Simulation summary

Q: What does PBEsol, with HSE06's band energies give for ZrBaN2 [#129]?
A: The relative contribution of acoustic phonons to the resistivity for conduction electrons, to the nearest 5 per cent is 10 %, the momentum relaxation time τm of electrons is 16 fs, the μe (best axis, full e–ph matrix elements) is 140 cm2/V·s, the thermopower magnitude at an electron density of 10¹⁸ cm⁻³ from the same model is 410 uV/K, the HSE06 electron DOS effective mass is 0.94 m_e and the electron mobility perpendicular to the c axis in a tetragonal, trigonal or hexagonal crystal is 140 cm2/V·s.